According to RPA@r²SCAN, tetragonal Zn<sub>2</sub>SO (No. 115) (remark: doubtful: the cell and its end members may not have kept one structure) has a mixing enthalpy with respect to F-43m ZnS and F-43m ZnO of 112.6 meV/atom.